Computed values

PET-MAD-S 1.6 (machine-learned potential) run on Bi2PbSnO6 in R-3 finished: second-order elastic constant C44 = 33.12 GPa, Poisson's ratio ν_H in the Hill approximation = 0.287, polycrystalline P-wave velocity = 3.662 km s⁻¹, polycrystalline transverse sound velocity = 2.001 km s⁻¹, θ_D^el = 261.9 K
GGA-PBEsol run on CsLiCdTe2 in I-4m2 (remark: without LO-TO splitting) finished: highest phonon wavenumber at q = 0 (without LO–TO splitting) = 277 cm⁻¹